[rev-vdW-DF2] CH3NC(CH3)NCH(a) → CH3NC(CH3)NC(a) + H(a) on the Ru(10-15) facet (remark: this method missed its lab check): activation energy from the adsorbed reactant = 0.41 eV
[r²SCAN+rVV10//rev-vdW-DF2] BHF2(a) → BF2(a) + H(a) on the Mo(321) facet (remark: the same calculation in rev-vdW-DF2 missed its lab check): activation energy from the adsorbed reactant = 0.14 eV, E_TS relative to the gas-phase reactant = -1.27 eV